Calculated properties

fluorite-type NbH2 by r2SCAN -> net magnetization 0.0 μB per atom
Cu2BeSnS4 in I-42m by r2SCAN+rVV10 -> net magnetization 0.0 μB per atom
Co24Fe5 in I-43m by r2SCAN -> net magnetization 2.0 μB per atom
Co4Ti4Si7 in I4/mmm by r2SCAN -> net magnetization 0.0 μB per atom